At the PBEsol at r²SCAN's lattice level, Si_In–N_P in indium(III) phosphide (InP) (charge +1, C3v symmetry, local vibrational mode: the 3rd highest of 6) (remark: may lie within the host's longitudinal optical band) shows a harmonic wavenumber (64-site cell, one k-point) of 341 cm-1.
At the HSE06 hybrid DFT level, C_O + H near the interface of amorphous Al2O3 on amorphous InGaZnO4 (2.8 Å into the amorphous InGaZnO4 from interface 1) (remark: one site in one model; the passivant doesn't stay bonded at the defect) shows a net spin moment (charge state +5) of 0.00 μB.
At the r²SCAN+rVV10 level, an O atom (in C4H9O; bonded to C, and to Ti of the surface; accepting an H bond from O) of the adsorbed product of the step OH* + tBuOH → OtBu* + H2O on hydroxylated anatase TiO2(001), with 4.7 terminal OH per nm² (coverage 0.78 per nm²) (remark: the real surface's full reconstruction is left out; the product may have lower forms) shows a bond length O-C of 1.46 Å, a bond length O-Ti (to the surface) of 1.81 Å, a hydrogen-bond length from H to its acceptor (accepted from O) of 1.61 Å and a height above the adsorbate-free surface's top heavy atom of 0.1 Å.
At the r2SCAN meta-GGA level, Mg solute at the (20-21)[1-210] STGB in hcp Ru (substituting for Ru, 4.18 solute atoms per nm²) shows a shortest Mg-Ru distance of 2.70 Å, a shortest Mg-Mg distance of 2.70 Å, a Bader charge of the Mg solute of 1.56 e and an expansion normal to the boundary, relative to the clean one of 0.10 Å.
At the ωB97M-V//ωB97X-D3(BJ) level, the gas-phase dissociative ionization e⁻ + BMe3(PMe3) → BMe2(PMe3)⁺ + CH3 + 2 e⁻ (remark: not checked against measurements) shows a thermochemical threshold energy at 0 K of 8.38 eV.
At the HSE06+D3(BJ) level, W_Hf near the amorphous HfO2/WS2 monolayer heterointerface (5.7 Å into the amorphous HfO2 from interface 1, at a site bonded to 6 O) (remark: one site in one model) shows a net spin moment (charge state +1) of 1 μB, a length of the W atom's shortest bond, to O (charge state +1) of 1.761 Å, an intrinsic atomic orbital (IAO) charge of the W atom (charge state +1) of 1.83 e and a largest Hirshfeld spin of one atom, on W (charge state +1) of 0.74 μB.
At the ωB97M-V//r²SCAN+rVV10 level, the reaction O-H* + O-Hf(NMe2)3* → (O)2Hf(NMe2)2* + HNMe2 (later ligand exchange; following O-H* + Hf(NMe2)4 → O-Hf(NMe2)3* + HNMe2; the grafted Hf is bonded to two O of the surface) on hydroxylated monoclinic HfO2(-111), with 2.3 terminal OH and 2.3 bridging OH per nm² (1.31 nm² cell) (remark: r2SCAN+rVV10 missed its lab check on barriers; the path ends above the lowest product, and the step's own rise may be far lower) shows an overall barrier (largest rise from any state to a later one, desorption included) of 1.97 eV.
At the HSE06 on r²SCAN+rVV10 geometries level, the Ruddlesden–Popper (RP) compound Sr4Zr3O10 ((001) film at -2% biaxial strain, space group P21/c) (remark: not checked against measurements; the Ruddlesden-Popper cell can't hold tilts that may lower it) shows a calculated band gap of 5.5 eV.
At the B3LYP-D4/C-PCM level, first TS, Si-Si cleavage of Si(SiH3)3-SiH3 (Si cluster) by NH2O⁻, aq. (3 further explicit waters, etchant at 1 mol/L, associative path; at this point: Si-O forms) shows a Si-Si distance (bond to the leaving group) of 2.338 Å, a magnitude of the imaginary frequency of 86 cm-1, a Si-O distance (forming bond) of 2.322 Å and an angle between the forming bond and the bond to the leaving group of 88 degrees.
At the r²SCAN+rVV10 level, a free-standing (010) film of 6 cation layers cut from polar orthorhombic (Pca21) Hf0.5Zr0.5O2 (polar axis c, Hf and Zr in alternate planes, 2×1 cell, bare, doped with 1 La for Hf and 1 interstitial H per 53 Å² cell, dopants in the second cation layer) (remark: not checked against measurements; the k-mesh can miss a band edge) shows an ionisation energy (face near the dopants) of 8.04 eV, an ionisation energy (far face) of 8.07 eV, an electron affinity (face near the dopants) of 3.86 eV, an electron affinity (far face) of 3.90 eV and a calculated band gap (counting any surface states) of 4.2 eV.
According to r²SCAN + T-matrix and Boltzmann transport, interstitial C in wurtzite ZnO [P63mc] (charge +1, 1 unpaired electron, no free-carrier scattering, 1e20 defects/cm³) (remark: this method missed its lab check on dopants that give free carriers; the defect's scattering is probably a little low; leaves out scattering by the defect's spin or reorientation; rough, as an atom is too loosely held to be harmonic) has a mean phonon-defect scattering rate (1.5 THz) of 5.7 ns⁻¹, a mean phonon-defect scattering rate (2 THz) of 56 ns⁻¹, a mean phonon-defect scattering rate (3 THz) of 71 ns⁻¹ and a mean phonon-defect scattering rate (4 THz) of 64 ns⁻¹.
According to HSE06 hybrid DFT, Cd on Zr's site in monoclinic ZrO2 [P21/c] (charge -1, spin 1/2, about C1 symmetry) (remark: this charge is never the stable one) has a net spin on all the Cd atoms of 0.02 electrons, a net spin on all the O atoms of 1.01 electrons and a net spin on all the Zr atoms of -0.03 electrons.